DFT-PBEsol gives ordered Cs0.5K0.5PbBr3 (space group #38) a hole effective mass mh* harmonically averaged over directions of 0.659 mₑ, a G_Hill of 7.06 GPa, a Hill-averaged Young's modulus of 18.72 GPa, a maximum zone-centre vibrational frequency of the computational cell of 146.3 cm⁻¹, a mixing enthalpy with respect to Cmcm CsPbBr3 and Cmcm KPbBr3 of 1.037 meV/atom and a Poisson's ratio from the Hill-averaged bulk and shear moduli of 0.326.
DFT (LDA) predicts that a two-dimensional structure of zirconium disulfide (ZrS2) (space group #166) (3 layers) has a hole effective mass mh* harmonically averaged over directions of 0.242 mₑ.
EV93 predicts that ordered Pb2SnSTe1.5Se0.5 (space group #38) has a hole effective mass mh* harmonically averaged over directions of 0.275 mₑ.
DFT-HSE06 predicts that ordered Cd1.5Hg0.5GeTe4 (space group #5) has a hole effective mass mh* harmonically averaged over directions of 0.295 mₑ and a mixing enthalpy with respect to I-42m Hg2GeTe4 and I-42m Cd2GeTe4 of 0.533 meV/atom.
DFT-r2SCAN gives Cs2HOCl (space group P21/m) (remark: doubtful) a hole effective mass mh* harmonically averaged over directions of 4.306 mₑ.
DFT-PBEsol predicts that ordered Sc0.4In0.2Ga0.4N (space group #12) (remark: doubtful) has a hole effective mass mh* harmonically averaged over directions of 0.658 mₑ.
WC gives Mg2Sn2GeO8 (space group #5) (remark: doubtful) a hole effective mass mh* harmonically averaged over directions of 2.529 mₑ.
DFT-r2SCAN gives MgBeHg4S6 (space group Cm) a hole effective mass mh* harmonically averaged over directions of 0.392 mₑ, a G_Hill of 20.63 GPa, a Hill-averaged Young's modulus of 55.83 GPa, a mixing enthalpy with respect to Cmc21 MgHg2S3 and Cmc21 BeHg2S3 of 7.649 meV/atom, a Poisson's ratio from the Hill-averaged bulk and shear moduli of 0.353 and a polycrystalline P-wave velocity of 3.834 km/s.
DFT-PBEsol gives RbTlCdSe2 (space group #12) a hole effective mass mh* harmonically averaged over directions of 0.972 mₑ, a G_Hill of 7.08 GPa, a Hill-averaged Young's modulus of 17.97 GPa, a Poisson's ratio from the Hill-averaged bulk and shear moduli of 0.270 and a polycrystalline P-wave velocity of 1.988 km/s.
DFT (LDA) predicts that a two-dimensional structure of SnTeS4 (space group #12) (2 layers) has a hole effective mass mh* harmonically averaged over directions of 0.485 mₑ.
r2SCAN+D3(BJ) predicts that ordered In0.5Ga0.5Se0.75Te0.25 (space group #6) has a hole effective mass mh* harmonically averaged over directions of 0.262 mₑ, a G_Hill of 17.01 GPa, a Hill-averaged Young's modulus of 42.12 GPa and a Poisson's ratio from the Hill-averaged bulk and shear moduli of 0.238.
DFT-r2SCAN gives Y2AlGaO6 (space group P21/c) a hole effective mass mh* harmonically averaged over directions of 1.232 mₑ and a mixing enthalpy with respect to Pnma YGaO3 and Pnma YAlO3 of 4.135 meV/atom.
r2SCAN+D3(BJ) gives a sheet of MgSn2O3 (space group Pmmn) (1 layer) (remark: doubtful) a hole effective mass mh* harmonically averaged over directions of 4.687 mₑ.
r2SCAN-L gives Sc4C3 (space group I-43d) a hole effective mass mh* harmonically averaged over directions of 0.177 mₑ.
DFT-PBEsol gives LuAlTa2O8 (space group #3) a hole effective mass mh* harmonically averaged over directions of 1.629 mₑ, a G_Hill of 66.59 GPa, a Hill-averaged Young's modulus of 179.2 GPa, a maximum zone-centre vibrational frequency of the computational cell of 817.9 cm⁻¹, a Poisson's ratio from the Hill-averaged bulk and shear moduli of 0.346 and a polycrystalline P-wave velocity of 5.769 km/s.
DFT-r2SCAN gives ordered Al0.25In0.75S (space group #6) (remark: doubtful: it relaxed to a cell whose proportions differ from the given one's by over 8%) a hole effective mass mh* harmonically averaged over directions of 0.818 mₑ, a G_Hill of 18.77 GPa, a Hill-averaged Young's modulus of 45.04 GPa, a maximum zone-centre vibrational frequency of the computational cell of 424.2 cm⁻¹, a mixing enthalpy with respect to Pnnm InS and Pnnm AlS of 5.439 meV/atom and a Poisson's ratio from the Hill-averaged bulk and shear moduli of 0.200.